DFT results

Sc<sub>2</sub>AlN<sub>3</sub> in C2/m by GGA-PBE => hole effective mass (harmonic mean over directions) 0.328 mₑ, polycrystalline shear modulus in the Voigt-Reuss-Hill approximation 154.5 GPa, E<sub>VRH</sub> 370.3 GPa, polycrystalline Poisson's ratio ν (Hill average) 0.198, polycrystalline longitudinal sound velocity 9.954 km s⁻¹
Ba2YNbO6 in Fm-3m by GGA-PBEsol (remark: doubtful) => hole effective mass (harmonic mean over directions) 1.407 mₑ
GaAl<sub>2</sub>BAs<sub>4</sub> in P3m1 by vdW-DF2 (remark: doubtful: the gap is so narrow that the bands may be inverted) => hole effective mass (harmonic mean over directions) 0.154 mₑ
Cd<sub>3</sub>Pb<sub>3</sub>Se<sub>2</sub>Te<sub>4</sub> in P3m1 by PBE+D3(BJ) (remark: doubtful) => hole effective mass (harmonic mean over directions) 0.363 mₑ
CdZnSn<sub>2</sub>O<sub>6</sub> in R3, +2.25% uniaxial strain along [0001] by PBE+D3(BJ) => hole effective mass (harmonic mean over directions) 2.550 mₑ
AuScO<sub>2</sub> in P6<sub>3</sub>/mmc, -1.5% biaxial strain in the (0001) plane by revPBE => hole effective mass (harmonic mean over directions) 0.752 mₑ, strain energy 4.234 meV atom⁻¹, mean in-plane stress (negative in compression) -3.187 GPa
Li<sub>3</sub>Ag<sub>2</sub>F<sub>5</sub> in Immm, -0.8% biaxial strain in the (001) plane by PBEsol+D3(BJ) => hole effective mass (harmonic mean over directions) 2.215 mₑ
PbAl<sub>2</sub>HfO<sub>6</sub> in I-42m by r2SCAN meta-GGA => hole effective mass (harmonic mean over directions) 0.765 mₑ
zinc selenite in Pbca by GGA-PBEsol => hole effective mass (harmonic mean over directions) 2.671 mₑ
Hf<sub>3</sub>Zr<sub>2</sub>S<sub>10</sub> in P-3m1 by PBE+D3(BJ) => hole effective mass (harmonic mean over directions) 0.644 mₑ
Mg<sub>5</sub>ZnO<sub>6</sub> in Cmmm, at 5 GPa by r2SCAN meta-GGA => hole effective mass (harmonic mean over directions) 0.827 mₑ
SnGe2O6 in C2, +1% biaxial strain in the (010) plane by GGA-PBEsol (remark: doubtful) => hole effective mass (harmonic mean over directions) 6.148 mₑ